Computed values

PBEsol predicts that the Ag_Cd defect in MgCdSSe [P3m1] (1 in 9) (remark: doubtful: the moment doesn't fit the electron count, so bands are partly filled on this k-mesh) has a cell spin magnetic moment of 0.775 μB and a maximum local spin moment of 0.126 μB.
PBE predicts that the P_Se defect (next to 3 Mg and 1 Zn) in MgZnSe2 [R3m] (1 in 14) (remark: doubtful: the moment doesn't fit the electron count, so bands are partly filled on this k-mesh) has a cell spin magnetic moment of 0.895 μB and a maximum local spin moment of 0.167 μB.
PBE gives Bi substituting for Sn in CdSnF6 [R-3] (under +3% of biaxial strain in the (0001) plane, 1 in 4) a cell spin magnetic moment of 1 μB and a maximum local spin moment of 0.126 μB.
LDA gives N substituting for S in a sheet of Pt3SSe5 (1 in 4) a cell spin magnetic moment of 1 μB and a maximum local spin moment of 0.675 μB.
HSE06 predicts that the Sn_Bi defect (site 2 of 3) in a sheet of Bi3SbTe6 (1 in 6) (remark: doubtful: the k-mesh, or the interpolation on it, may be too coarse) has a cell spin magnetic moment of 0.500 μB and a maximum local spin moment of 0.079 μB.
rSCAN predicts that Pb substituting for In in InF3 [R-3c] (1 in 8) has a cell spin magnetic moment of 1 μB and a maximum local spin moment of 0.313 μB.
r2SCAN predicts that the neutral F_i defect in rhodochrosite (manganous carbonate) [R-3c] (40-atom cell) has a cell spin magnetic moment of 1 μB and a maximum local spin moment of 4.257 μB.
LDA gives the neutral V_La defect in KLaTi2O6 [P4/mmm] (40-atom cell) (remark: doubtful: the moment doesn't fit the electron count, so bands are partly filled on this k-mesh) a cell spin magnetic moment of 1.368 μB and a maximum local spin moment of 0.081 μB.
LDA predicts that the Bi_Se defect (site 2 of 2) in ε-indium(II) selenide [P-6m2] (1 in 16) (remark: doubtful) has a cell spin magnetic moment of 0.000 μB and a maximum local spin moment of 0.000 μB.
r2SCAN gives Be8SbTe7 [Fmm2] (close pair) a cell spin magnetic moment of 0.004 μB and a maximum local spin moment of 0.000 μB.
LDA gives V substituting for Si (next to 2 Si and 2 Sn) in Si2GeSn [Pmm2] (under -2.4% of biaxial strain in the (001) plane ({001} on the underlying tetragonal axes), 1 in 16) (remark: doubtful: the moment doesn't fit the electron count, so bands are partly filled on this k-mesh) a cell spin magnetic moment of 1.747 μB and a maximum local spin moment of 1.775 μB.
WC predicts that N substituting for O (site 4 of 4) in BaSrTi2O6 [P4mm] (8.33% N) has a cell spin magnetic moment of 1 μB and a maximum local spin moment of 0.476 μB.